Calculated properties

* SiC (polytype 4H, P63mc) with 7.6×10²⁰ cm⁻³ of Pb impurities at 1.56% occupancy of the Si sublattice, neutral dopant in a periodic supercell, hexagonal site with 4 C neighbors, undoped r2SCAN lattice parameters, 3m site symmetry, without SOC: HSE06 on r2SCAN geometries (remark: not checked against measurements; another form is close in energy, and other methods may prefer it) shift of the valence band edge on doping (aligned at the host's cores) 0.028 eV, spectral weight kept by the valence band edge 90 %, share of the valence band edge on Pb 2.8 %, shift of the conduction band edge on doping (aligned at the host's cores) 0.011 eV, spectral weight kept by the conduction band edge 91 %, share of the conduction band edge on Pb 1.0 %
* dissociation of adsorbed SiH2I2 into adsorbed SiHI2 and adsorbed H on the Si-terminated (011) surface of IrSi (b < a < c setting) precovered with 7.6 Si per nm², 1.57 nm² surface supercell: optB88-vdW//rev-vdW-DF2 (remark: not checked against measurements) reaction energy (each species adsorbed separately) -2.20 eV
* 4H-carborundum, Cl_C-Mg_Si pair, ground-state configuration in each charge state: DD-r2SCAN (remark: not checked against measurements) lowest principal value of the elastic dipole (positive if it expands the crystal) (charge 0) 19.6 eV, middle principal value of the elastic dipole (positive if it expands the crystal) (charge 0) 25.5 eV, highest principal value of the elastic dipole (positive if it expands the crystal) (charge 0) 28.6 eV
* hydroxylated α-Al2O3 (0001) facet with bridge-bonded OH at a surface concentration of 15.3/nm², N atom (in a molecule with no bond to the surface; bonded to 2 C and Ta; N-C 1.45 Å, N-Ta 1.98 Å) of intact adsorbed Ta(NMe2)5, θ = 0.73 nm⁻²: HSE06 ΔSCF on r2SCAN+rVV10 geometries (remark: its lab check passed, but had no case like this) core-level N 1s binding energy (from the vacuum level of the adsorbate-free surface, calibrated to one measured line) 402.79 eV
* zircon (ZrSiO4), La_Zr-H_i pair, charge -1, spin 1/2, about C1 symmetry, nucleus: La with 8 O at 2.31 to 2.57 Å, part of the defect, 3.74 Å from the atom with the most spin: PBEsol on HSE06 geometries (remark: this charge is never the stable one) net spin on the atom (in its Voronoi cell) 0.005 electrons
* amorphous InZnO_x (In/Zn = 1/2), O atom (bonded to 2 In and 2 Zn; 2.77 Å from the defect) at an O vacancy (charge +2; the missing O was bonded to 2 In and 2 Zn; nearest metals Zn at 2.2 Å, In at 2.5 Å, Zn at 2.6 Å, In at 2.6 Å and Zn at 3.3 Å): LAK on r2SCAN geometries (remark: such values missed their lab check; a learned potential made the glass) quadrupole coupling C_Q of ¹⁷O -1.97 MHz
* gaseous NbCl5(NCMe), name: (acetonitrile)pentachloroniobium: binary-encounter-Bethe (BEB) theory on G0W0 levels//ωB97X-D3(BJ) (remark: not checked against measurements) total electron-impact ionization cross section at 12 eV 0.919 Å², total electron-impact ionization cross section at 15 eV 4.81 Å², total electron-impact ionization cross section at 20 eV 11.8 Å², total electron-impact ionization cross section at 30 eV 21.0 Å², total electron-impact ionization cross section at 50 eV 28.0 Å², total electron-impact ionization cross section at 70 eV 29.1 Å²
* surface reaction (CH3)2NNH2(ads) → N(CH3)2(ads) + NH2(ads) on CH2CHCH2-covered Ru(0001) (2.9 CH2CHCH2 per nm²), 1.02 nm² surface supercell: RPBE//rev-vdW-DF2 energy of the transition state less that on the clean surface, both relative to the gas 1.26 eV
* wurtzite aluminium nitride (space group P63mc, #186), Sb_N center, charge +2, spin 1, about Cs symmetry, nucleus: N with 4 Al at 1.85 to 1.92 Å, 3.15 Å from the atom with the most spin, mean of 2 alike: PBEsol on HSE06 geometries isotropic ¹⁴N hyperfine coupling a 4.87 MHz, axial ¹⁴N hyperfine coupling b (A∥ = a + 2b) 2.58 MHz, quadrupole coupling eQVzz/h of ¹⁴N -0.35 MHz, net spin on the atom (in its Voronoi cell) 0.100 electrons
* amorphous InGaO_x (In/Ga = 1/5), O atom (bonded to 3 Ga; 2.43 Å from the defect) at interstitial H (charge -1; as H on metal; nearest metals Ga at 1.6 Å, Ga at 2.3 Å, Ga at 2.4 Å, Ga at 2.8 Å and Ga at 3.0 Å): r²SCAN (remark: not checked against measurements; a learned potential made the glass; usually not the lowest form at this charge; without the cell's charged background, about 0.2 eV higher per unit of positive charge; with the core hole its sign may differ) initial-state O 1s binding-energy shift (relative to its element's mean in the defect-free film) -0.11 eV, initial-state O 1s binding-energy shift (relative to the same atom without the defect) -0.03 eV
* tetragonal Hf0.25Zr0.75O2:Ti (P42/nmc, Ti at 3.12% of cations), zero stress, one Zr24Hf7TiO64 special quasirandom structure (SQS): r2SCAN+rVV10 effective coordination number of O 3.2, mean bond length of O 2.138 Å
* Pca2₁ ZrO2 with 12.5% Eu on cation sites, compensated by vacancies on 3.12% of O sites, cell and ions relaxed to zero stress, single Zr28Eu4O62 SQS cell, single-domain state, 1 along the long axis, 3 along P measured from the fluorite phase: LDA (remark: not checked against measurements; a more distorted form of the stress-free polar phase is lower; functionals disagree widely) piezoelectric constant e33 -0.43 C/m²
* clean Ge(100)-p(2×2) with buckled dimers, surface Ge atom (bonded to 3 Ge, and to N of the adsorbate; 0.7 Å below the adsorbate-free surface's top heavy atom) beside intact adsorbed N2H4, θ = 0.78 nm⁻²: r2SCAN+rVV10 shortest bond length Ge-Ge 2.46 Å, longest bond length Ge-Ge 2.56 Å, bond length Ge-N (to the adsorbate) 2.09 Å
* substitutional germanium on an titanium site in a-Ti35Al15N50, site-averaged: r²SCAN (remark: not checked against measurements; a learned potential made the glass; some hops don't start from their lowest state; sites were chosen for an easy hop of the host's atom) barrier to hop into a neighbouring Ti vacancy 0.53 eV
* ferroelectric orthorhombic zirconium(IV) oxide, Rh_Zr center: r²SCAN distance from the Rh atom to its nearest neighbour, O (charge -5) 2.05 Å, displacement of the Rh atom from the lattice site (charge -5) 1.28 Å
* CH_Se substitutional complex in monolayer 1T-SnSe2 without substrate: r2SCAN+rVV10 (remark: not checked against measurements) formation energy when neutral (from graphite, H2 gas and solid Se) 3.21 eV